Compound & Space group & Method & Result \\
\hline
TiCoH₄ & P4/nmm, #129 & DFT-r2SCAN & cell volume per atom 6.3 Å3/atom \\
Cd(NH₃)(NH₂)I & Cm, #8 & DFT-HSE06 & theoretical direct band gap 3.03 eV \\
RbBrCl₂ & R-3m, #166 & DFT-HSE06 & theoretical bandgap energy 3.55 eV \\
Li₅Mn₄O₁₀ & P1, #1 & r2SCAN+U & theoretical direct band gap 1.12 eV \\
TlCuSe & P4/nmm, #129 & HSEsol & magnetic moment per atom 0.00 μ_B/atom \\
LiNiRhAs & P4/nmm, #129 & DFT-r2SCAN & formation enthalpy -0.43 eV/atom \\
ScBC & Cmcm, #63 & rev-vdW-DF2 & crystal density 3.53 g/cc; E_compound − E_competing phases 102 meV/atom; total density of states (TDOS) at E_F 0.18 per eV per atom \\
CrZr6I12 & R-3 & r2SCAN+rVV10 & formation enthalpy -0.99 eV/atom \\
Cr₇O₁₂ & P1, #1 & r2SCAN+U & formation enthalpy -2.16 eV/atom \\
Na4CuP2 & R-3m & DFT-r2SCAN & crystal density 2.16 g/cc; E_compound − E_competing phases 93 meV/atom; atomization energy per atom 2.52 eV/atom; total density of states (TDOS) at E_F 0.40 per eV per atom \\
Mg6Sn2Si & Immm & DFT-r2SCAN & cell volume per atom 24.2 Å3/atom \\
gadolinium oxyselenide & P-3m1, #164 & DFT-r2SCAN & crystal density 7.83 g/cc; E_compound − E_competing phases -105 meV/atom; atomization energy per atom 6.59 eV/atom \\